## HfZrTiNi2Pd2As4 [Pm]
r2SCAN meta-GGA results
free-carrier plasma frequency: 0.98 eV
√⟨v_F²⟩: 1.98 ×10⁵ m/s
interconnect figure of merit ρλ: 112 ×10⁻¹⁶ Ω m²
min. plasma freq.: 0.76 eV
maximum plasma frequency: 1.08 eV
best-axis ρλ: 92.6 ×10⁻¹⁶ Ω m²